crystal  system  method  remark  net growth per cycle (GPC) of Mo at 100 °C [atoms/nm²]  net growth per cycle (GPC) of Mo at 400 °C [atoms/nm²]
Mo growth on Mo(110) by thermal ALD, half-cycle A: MoCl$_{5}$, half-cycle B: H$_{2}$O  doses: 10 Pa for 2 s then 100 Pa for 10 s, with 5 s purges  a mean-field microkinetic model on rev-vdW-DF2 (worse than guessing on published processes)  this model missed its lab check; saturation is unsure, as dense layers rebuild the surface; no growth of Mo, with solid MoCl2 favoured; that may be false, as this functional puts deposition too far uphill  0.00  0.00